{"formula": "V3RhAu", "sg": "I4mm", "case": "Mn substituting for Rh, 1 in 5", "xc": "DFT-PBEsol", "near-Fermi-level density of states (DOS, window half-width ≈ 0.4 eV) [states/eV per atom]": 0.941, "DOS spin polarization near EF [%]": -2.41, "total spin moment per cell [Bohr magnetons]": 1.56, "maximum local spin moment [Bohr magnetons]": 1.423}
{"formula": "PbO2", "sg": "Pnma", "case": "Te substituting for Pb, 1 in 8", "xc": "TPSS", "near-Fermi-level density of states (DOS, window half-width ≈ 0.4 eV) [states/eV per atom]": 0.126}
{"formula": "Ti2InN", "sg": "P63/mmc", "case": "Nb substituting for In, 1 in 8", "xc": "HISS", "near-Fermi-level density of states (DOS, window half-width ≈ 0.4 eV) [states/eV per atom]": 0.350}
{"formula": "CaLaAl2Si2", "sg": "P-3m1", "case": "Ca_i⁰ center, periodic cell with 24 atoms", "xc": "LAK", "near-Fermi-level density of states (DOS, window half-width ≈ 0.4 eV) [states/eV per atom]": 0.348}
{"formula": "Y2Cu4GaAl3", "sg": "P-4m2", "case": "Ga_Y⁰ center, periodic cell with 30 atoms", "xc": "DFT-HSE06", "near-Fermi-level density of states (DOS, window half-width ≈ 0.4 eV) [states/eV per atom]": 0.352}
{"formula": "Sc4As3Se", "sg": "Cmmm", "xc": "DFT-r2SCAN", "near-Fermi-level density of states (DOS, window half-width ≈ 0.4 eV) [states/eV per atom]": 0.263}
{"formula": "SrPd3Si", "sg": "C2/m", "case": "Pt_Pd center (12-fold site), 1 out of 18", "xc": "rev-vdW-DF2", "near-Fermi-level density of states (DOS, window half-width ≈ 0.4 eV) [states/eV per atom]": 0.399}
{"formula": "Pt7Cu", "sg": "Fm-3m", "xc": "r²SCAN+rVV10", "near-Fermi-level density of states (DOS, window half-width ≈ 0.4 eV) [states/eV per atom]": 1.108}
{"formula": "La2RhZn3", "sg": "Pmm2", "case": "Cu_Rh center, 1 out of 4", "xc": "DFT-PBEsol", "near-Fermi-level density of states (DOS, window half-width ≈ 0.4 eV) [states/eV per atom]": 0.750}
{"formula": "Y5Bi4Te", "sg": "I4/m", "case": "Y_Bi⁰ center, periodic cell with 30 atoms", "xc": "DFT-PBEsol", "near-Fermi-level density of states (DOS, window half-width ≈ 0.4 eV) [states/eV per atom]": 0.488}
{"formula": "Zr5SnGe2", "sg": "Fmmm", "xc": "r²SCAN+SOC", "near-Fermi-level density of states (DOS, window half-width ≈ 0.4 eV) [states/eV per atom]": 0.903}
{"formula": "Ti3Ni2Si3", "sg": "Cmcm", "case": "V_Ti⁰ center (15-fold site), periodic cell with 48 atoms", "xc": "vdW-DF2", "near-Fermi-level density of states (DOS, window half-width ≈ 0.4 eV) [states/eV per atom]": 0.685}
{"formula": "Ti3PdPt2Ge2Si", "sg": "Amm2", "xc": "DFT-HSE06", "remark": "doubtful: the average over energy may be far from the value at the Fermi level itself, and can even change the other way", "near-Fermi-level density of states (DOS, window half-width ≈ 0.4 eV) [states/eV per atom]": 0.398}
{"formula": "Zr6MnSi2", "sg": "P-62m", "xc": "DFT-PBEsol", "near-Fermi-level density of states (DOS, window half-width ≈ 0.4 eV) [states/eV per atom]": 1.005, "polycrystalline shear modulus in the Voigt-Reuss-Hill approximation [GPa]": 50.87, "E_Hill [GPa]": 134.8, "C11 [GPa]": 206.7, "C12 [GPa]": 84.18, "C13 [GPa]": 110.8}
{"formula": "NbMo2ReS8", "sg": "Pmm2", "case": "N_S center (next to 1 Mo and 2 Nb), 1 out of 16", "xc": "optB88-vdW", "near-Fermi-level density of states (DOS, window half-width ≈ 0.4 eV) [states/eV per atom]": 0.399}
{"formula": "PdSe", "sg": "P4_2/mmc", "case": "As_Se center, 6.25% As doping", "xc": "DFT-r2SCAN", "near-Fermi-level density of states (DOS, window half-width ≈ 0.4 eV) [states/eV per atom]": 0.422}
{"formula": "6R-TaSe2", "sg": "R3m", "xc": "r²SCAN+rVV10", "near-Fermi-level density of states (DOS, window half-width ≈ 0.4 eV) [states/eV per atom]": 0.535}
{"formula": "V5Se8", "sg": "C2/m", "xc": "DFT-r2SCAN", "near-Fermi-level density of states (DOS, window half-width ≈ 0.4 eV) [states/eV per atom]": 0.347, "DOS spin polarization near EF [%]": 93.84, "maximum local spin moment [Bohr magnetons]": 1.996}
{"formula": "SrAg2InGa", "sg": "Imm2", "xc": "HSEsol", "near-Fermi-level density of states (DOS, window half-width ≈ 0.4 eV) [states/eV per atom]": 0.379}
{"formula": "D024 TiPt3", "sg": "P6_3/mmc", "case": "Ca_Pt center (site 2 of 2), 1 out of 24", "xc": "DFT-HSE06", "near-Fermi-level density of states (DOS, window half-width ≈ 0.4 eV) [states/eV per atom]": 0.304}
{"formula": "CaCu4P2", "sg": "R-3m", "xc": "DFT (LDA)", "near-Fermi-level density of states (DOS, window half-width ≈ 0.4 eV) [states/eV per atom]": 0.201}
{"formula": "Hf4ZrTiN6", "sg": "P3", "xc": "MGGAC", "near-Fermi-level density of states (DOS, window half-width ≈ 0.4 eV) [states/eV per atom]": 0.271}
{"formula": "TaW2MoS8", "sg": "P1", "xc": "HSE06+D3(BJ)", "near-Fermi-level density of states (DOS, window half-width ≈ 0.4 eV) [states/eV per atom]": 0.181}
{"formula": "ZrPtNi4", "sg": "F-43m", "case": "V_Ni⁰ center, periodic cell with 24 atoms", "xc": "DFT (LDA)", "near-Fermi-level density of states (DOS, window half-width ≈ 0.4 eV) [states/eV per atom]": 1.224, "total spin moment per cell [Bohr magnetons]": 0.013, "maximum local spin moment [Bohr magnetons]": 0.002}
{"formula": "TaNb3AsP3", "sg": "Cm", "case": "Sb substituting for P (site 5 of 6), 1 in 12", "xc": "DFT-PBEsol", "remark": "doubtful: it relaxed to a cell whose proportions differ from the given one's by over 8%", "near-Fermi-level density of states (DOS, window half-width ≈ 0.4 eV) [states/eV per atom]": 0.254}
{"formula": "LaAu10Ag2", "sg": "P-1", "case": "Mg_Ag center, 1 out of 4", "xc": "DFT-HSE06", "near-Fermi-level density of states (DOS, window half-width ≈ 0.4 eV) [states/eV per atom]": 0.263}
{"formula": "Nb5S2", "sg": "I4/mmm", "case": "V_Nb⁰ center (4-fold site), periodic cell with 35 atoms", "xc": "HISS", "near-Fermi-level density of states (DOS, window half-width ≈ 0.4 eV) [states/eV per atom]": 0.474}
{"formula": "CaPdCd", "sg": "Pnma", "case": "neutral Ca-on-Cd antisite, 24-atom cell", "xc": "DFT-PBEsol", "near-Fermi-level density of states (DOS, window half-width ≈ 0.4 eV) [states/eV per atom]": 0.430}
{"formula": "BaRhAl6", "sg": "P4/mmm", "case": "Rh_i⁰ center, periodic cell with 32 atoms", "xc": "DFT-HSE06", "near-Fermi-level density of states (DOS, window half-width ≈ 0.4 eV) [states/eV per atom]": 0.328}
{"formula": "Ti3Nb2Al2C3", "sg": "R3m", "case": "Zr substituting for Nb (site 2 of 2), 25% Zr", "xc": "DFT-r2SCAN", "near-Fermi-level density of states (DOS, window half-width ≈ 0.4 eV) [states/eV per atom]": 0.336}
{"formula": "HfTi7N4", "sg": "Imm2", "case": "V_N⁰ center (site 2 of 3), periodic cell with 36 atoms", "xc": "DFT-r2SCAN", "near-Fermi-level density of states (DOS, window half-width ≈ 0.4 eV) [states/eV per atom]": 0.527}
{"formula": "Y5FeTe4", "sg": "I4/m", "xc": "DFT-r2SCAN", "near-Fermi-level density of states (DOS, window half-width ≈ 0.4 eV) [states/eV per atom]": 0.568}